Calculated properties

YNiRu$_2$Ga$_4$ (space group R$\bar{3}$m) / r²SCAN / interband contribution to ε$_2$ at 0.5 eV: 57 / interband contribution to ε$_2$ at 0.75 eV: 36 / interband contribution to ε$_2$ at 1 eV: 29 / interband contribution to ε$_2$ at 1.25 eV: 28 / interband contribution to ε$_2$ at 1.5 eV: 24 / interband contribution to ε$_2$ at 2 eV: 18
ScPd2Si (space group Pnma) / r²SCAN / unscreened Drude ħω_p: 2.62 eV / minimum Drude plasma frequency over polarization directions: 2.19 eV / energy of the lowest-lying plasmon: 16.48 eV / percentage of solar radiation absorbed by an opaque slab: 46 % / luminous transmittance T$_{lum}$ for a 10 nm thin film: 27 % / spectral width of the hyperbolic regime: 0.00 eV
Hf$_2$ZrCu$_4$Ge$_4$ (space group Immm) / r²SCAN / calculated SOC-corrected band gap: 0.00 eV
NiRhPd (space group Pmm2) / r²SCAN / resistivity × MFP, worst axis: 10.9 ×10⁻¹⁶ Ω m² / spin polarization P of the electric current: 10 %